Calculated properties

Task: estimate the DFT (PBE) result for hexagonal SnGe [P63/mmc].
Answer: formation energy 0.2 eV per atom

Q: What does DFT-LDA give for tetragonal La2RuAlO6 [P4/mmm]?
A: The formation energy is -3.0 eV per atom.

Q: What does AM05 give for monoclinic SiGe [Cm] (remark: doubtful: it includes the strain energy of another functional's geometry)?
A: The formation energy is 0.0 eV per atom.

Task: estimate the rev-vdW-DF2 result for Pb4SSe3 [Pmm2].
Answer: formation energy -0.6 eV per atom